Computed values

Within r2SCAN+rVV10//rev-vdW-DF2, Si$_2$H$_6$(ad) → SiH$_3$SiH$_2$(ad) + H(ad) on NiSi(111) (Ni/Si-terminated) with dmap precoverage 1.9 nm⁻² (1.54 nm² cell, dmap: 1-dimethylamino-2-propoxide) (remark: the same calculation in rev-vdW-DF2 missed its lab check on clean surfaces' barriers; an adsorbed state may be short-lived; the layer has a lower arrangement that the search missed; the surface itself rearranges) is found to have an activation barrier from the adsorbed reactant of 0.03 eV.
Within rev-vdW-DF2, the reaction CH3CH2I* → CH3CHI* + H* on Rh(111) precovered with 9.9 F per nm² (1.01 nm² cell) (remark: this method missed its lab check on clean surfaces' barriers) is found to have an activation barrier from the adsorbed reactant of 0.81 eV.
the reaction Ir(CH2CHCHCH2)(Cp)* → Ir(CH2CHCCH2)(Cp)* + H* on Ir(211) precovered with 7.7 NH per nm² (1.82 nm² cell) was studied in rev-vdW-DF2 (remark: this method missed its lab check on clean surfaces' barriers; the barrier may be too high, as the path starts above the reactants' lowest state), where its activation barrier from the adsorbed reactant equals 1.03 eV.
Within rev-vdW-DF2, the Ru(dmbd)(CO)$_3$* → Ru(CO)$_3$* + dmbd* step on a ruthenium(0001) surface precovered with 7.5 NH per nm² (1.59 nm² cell, dmbd: 2,3-dimethylbutadiene) (remark: this method missed its lab check on clean surfaces' barriers; a ligand is bound by another atom than usual; the layer has a lower arrangement that the search missed; a lower path may have been missed; only an estimate, as no saddle converged) is found to have an activation barrier from the adsorbed reactant of 1.28 eV.